Simulation summary

Q: What does HSE give for the point defect As_Ga in ZB GaAs (charge +1, spin 1/2, about Td symmetry, nucleus: Ga with 4 As at 2.45 to 2.46 Å, 4.63 Å from the atom with the most spin, mean of 12 alike)?
A: The integrated spin magnetization in the atom's Voronoi volume is 0.000 electrons.